DFT-PBEsol run on ordered PtSn₀.₅Si₀.₅ [Pmn2₁, no. 31], +2% biaxial strain in (001), no Poisson relaxation (remark: doubtful) finished: strain-induced change in total energy = 14.49 meV per atom
DFT-r2SCAN run on SnTiBa₂O₆ [P4/mmm, no. 123], +0.8% equibiaxial strain in (001) finished: strain-induced change in total energy = 1.533 meV per atom, mean biaxial stress (tension positive) = 2.585 GPa
PET-OMat-S (machine-learned potential) run on Ruddlesden-Popper CoLa₂O₄ [I4/mmm, no. 139], -1% uniaxial deformation along [100] finished: strain-induced change in total energy = 0.674 meV per atom, longitudinal stress in uniaxial tension (+) or compression (−) = -1.561 GPa
DFT-PBEsol run on Ge9Si [I-4m2], +1.2% biaxial strain in the (001) plane finished: strain-induced change in total energy = 2.343 meV per atom, mean biaxial stress (tension positive) = 1.488 GPa
DFT-r2SCAN run on manganese telluride [Fm3̄m, no. 225], +1% equibiaxial strain in (111) (remark: not the ground state; doubtful: it includes the strain energy of another functional's geometry) finished: strain-induced change in total energy = -11.70 meV per atom
DFT-PBEsol run on ordered GeS₀.₅Te₀.₅ [Cm, no. 8], -1% equibiaxial strain in (100) finished: strain-induced change in total energy = 1.486 meV per atom, mean biaxial stress (tension positive) = -1.059 GPa
PET-MAD-S 1.6 (machine-learned potential) run on ordered HgS₀.₂Se₀.₈ [R3m, no. 160], +2% uniaxial deformation along [0001] finished: strain-induced change in total energy = 1.903 meV per atom, longitudinal stress in uniaxial tension (+) or compression (−) = 1.097 GPa
MACE-MPA-0 (machine-learned potential) run on beta-yttrium pyrosilicate [C2/m, no. 12], +0.5% uniaxial deformation along [001] finished: strain-induced change in total energy = 0.121 meV per atom, longitudinal stress in uniaxial tension (+) or compression (−) = 0.574 GPa
optB86b-vdW run on Al₂NP [P3m1, no. 156], -2.25% biaxial strain in (101̄0), no Poisson relaxation finished: strain-induced change in total energy = 14.68 meV per atom, mean biaxial stress (tension positive) = -7.148 GPa
PW91 run on Au₃CuSn₄ [P3̄m1, no. 164], +1% equibiaxial strain in (0001) (remark: doubtful: it includes the strain energy of another functional's geometry) finished: strain-induced change in total energy = 1.095 meV per atom
PBE+D3(BJ) run on palladium disulfide [Pbca, no. 61], +2% biaxial strain in (001), no Poisson relaxation (remark: doubtful) finished: strain-induced change in total energy = 10.53 meV per atom
PET-OMat-S (machine-learned potential) run on Mg6S4TeSe [P3], -3.6% biaxial strain in the (0001) plane finished: strain-induced change in total energy = 17.39 meV per atom, mean biaxial stress (tension positive) = -3.187 GPa
PET-OMat-S (machine-learned potential) run on copper pyrovanadate [C2/m, no. 12], under +2.25% shear between [100] and [010] finished: strain-induced change in total energy = 0.192 meV per atom, τ = 0.185 GPa
GFN1-xTB (tight binding) run on osbornite (titanium nitride), +2.25% equibiaxial strain in (001) finished: strain-induced change in total energy = 11.12 meV per atom, mean biaxial stress (tension positive) = 7.886 GPa
DFT-PBE run on alarsite (aluminum arsenate), -1.6% uniaxial deformation along [0001] finished: strain-induced change in total energy = 0.915 meV per atom, longitudinal stress in uniaxial tension (+) or compression (−) = -1.169 GPa
DFT-PBEsol run on AsP, sheet, +0.75% biaxial strain in its plane finished: strain-induced change in total energy = 1.018 meV per atom, mean in-plane stress (σxx + σyy)/2 (negative in compression) = 0.582 N/m
PBE+D3(BJ) run on W2SSe3 [P3m1], -0.75% biaxial strain in the (0001) plane finished: strain-induced change in total energy = 1.788 meV per atom, mean biaxial stress (tension positive) = -1.930 GPa
PET-OMAD-S (machine-learned potential) run on Hf3ZrO8 [Amm2], -2.4% uniaxial strain along [010] finished: strain-induced change in total energy = 5.055 meV per atom, longitudinal stress in uniaxial tension (+) or compression (−) = -6.234 GPa
DFT-PBE run on magnesium aluminate [Imma, no. 74], -1.2% equibiaxial strain in (010) finished: strain-induced change in total energy = 3.652 meV per atom, mean biaxial stress (tension positive) = -5.150 GPa
PET-OMAD-S (machine-learned potential) run on GeSi₂ [Imm2, no. 44], +1.6% biaxial strain in (001), no Poisson relaxation finished: strain-induced change in total energy = 5.909 meV per atom, mean biaxial stress (tension positive) = 2.745 GPa
SevenNet-0 (machine-learned potential) run on Mn₃CdTe₄ [P3̄m1, no. 164], +2% uniaxial deformation along [112̄0] (remark: not the ground state) finished: strain-induced change in total energy = 1.112 meV per atom, longitudinal stress in uniaxial tension (+) or compression (−) = 0.745 GPa
DFT-PBE run on SiO2 [I41/amd], -0.8% uniaxial strain along [100] finished: strain-induced change in total energy = 0.782 meV per atom, longitudinal stress in uniaxial tension (+) or compression (−) = -3.217 GPa
SevenNet-0 (machine-learned potential) run on Fe13Co3 [P4/mmm], +3% biaxial strain in the (001) plane, other dimensions held finished: strain-induced change in total energy = 31.83 meV per atom, mean biaxial stress (tension positive) = 13.93 GPa
PET-MAD-S 1.6 (machine-learned potential) run on MoW₂Si₆ [C222, no. 21], +1% biaxial strain in (010), no Poisson relaxation finished: strain-induced change in total energy = 3.966 meV per atom, mean biaxial stress (tension positive) = 4.767 GPa